Computed values

Ti(CH3)Cl3 adsorbed on an aluminum-terminated γ-TiAl(110) slab; rev-vdW-DF2; largest Ti-Cl bond length inside the adsorbate 2.48 Å